- GaIBr in C2/m: vdW-DF-cx (remark: doubtful: the cell and its end members may not have kept one structure) mixing enthalpy with respect to C2/m GaI2 and C2/m GaBr2 10.61 meV per atom